Ga4AlInAs2Sb4 (C2) by DFT-PBEsol => longitudinal speed of sound in a polycrystal 4.214 km/s, transverse speed of sound in a polycrystal 2.385 km/s, elastic Debye temperature 261.6 K
ordered Hf0.5Ti0.5Fe2 (F-43m) by SevenNet-0 (machine-learned potential) => longitudinal speed of sound in a polycrystal 4.949 km/s, transverse speed of sound in a polycrystal 2.398 km/s, elastic Debye temperature 335.5 K
ordered Ta0.5Nb0.5W2 (Cmm2) by DFT-PBEsol => longitudinal speed of sound in a polycrystal 4.957 km/s, transverse speed of sound in a polycrystal 2.555 km/s, elastic Debye temperature 336.3 K
Y2Mn2CoRuGe4 (C222) by DFT-PBEsol => longitudinal speed of sound in a polycrystal 5.399 km/s, transverse speed of sound in a polycrystal 2.939 km/s, elastic Debye temperature 384.9 K
SrCaAuSb (F-43m) by MACE-MPA-0 (machine-learned potential) => longitudinal speed of sound in a polycrystal 3.139 km/s, transverse speed of sound in a polycrystal 1.714 km/s, elastic Debye temperature 185.2 K
ordered GaAs0.25P0.75 (Cm) by PET-OMAD-S (machine-learned potential) => longitudinal speed of sound in a polycrystal 5.405 km/s, transverse speed of sound in a polycrystal 3.066 km/s, elastic Debye temperature 369.5 K
BAl4Sb5 (Cm) by DFT-PBEsol => longitudinal speed of sound in a polycrystal 4.785 km/s, transverse speed of sound in a polycrystal 2.707 km/s, elastic Debye temperature 300.1 K
Ti4Ir3RhSb4 (P-43m) by DFT-PBEsol => longitudinal speed of sound in a polycrystal 5.086 km/s, transverse speed of sound in a polycrystal 2.583 km/s, elastic Debye temperature 323.7 K
Y2AlSi3 (Imm2) by DFT-PBEsol => longitudinal speed of sound in a polycrystal 5.879 km/s, transverse speed of sound in a polycrystal 3.076 km/s, elastic Debye temperature 381.8 K
Ca2Sn3PbTe6 (C2) by DFT-PBEsol (remark: doubtful: it relaxed to a cell whose proportions differ from the given one's by over 8%) => longitudinal speed of sound in a polycrystal 3.565 km/s, transverse speed of sound in a polycrystal 2.030 km/s, elastic Debye temperature 212.0 K
Ba4Po3S (Pm-3m) by PET-MAD-S 1.6 (machine-learned potential) => longitudinal speed of sound in a polycrystal 3.077 km/s, transverse speed of sound in a polycrystal 1.771 km/s, elastic Debye temperature 167.3 K
Sc2SeS2 (Fdd2) by DFT (r2SCAN) => longitudinal speed of sound in a polycrystal 5.637 km/s, transverse speed of sound in a polycrystal 3.367 km/s, elastic Debye temperature 394.4 K
CaMgIn2 (Fm-3m) by optPBE-vdW => longitudinal speed of sound in a polycrystal 3.566 km/s, transverse speed of sound in a polycrystal 1.941 km/s, elastic Debye temperature 217.8 K
SrEuIr4Ge4 (Cmmm) by hybrid DFT (HSE06) => longitudinal speed of sound in a polycrystal 4.355 km/s, transverse speed of sound in a polycrystal 2.638 km/s, elastic Debye temperature 327.0 K
MgCd2C3N6 (C2/m) by DFT-PBEsol => longitudinal speed of sound in a polycrystal 5.690 km/s, transverse speed of sound in a polycrystal 2.526 km/s, elastic Debye temperature 367.5 K
Mg4S5O3 (R3) by DFT-PBEsol => longitudinal speed of sound in a polycrystal 6.838 km/s, transverse speed of sound in a polycrystal 3.759 km/s, elastic Debye temperature 508.8 K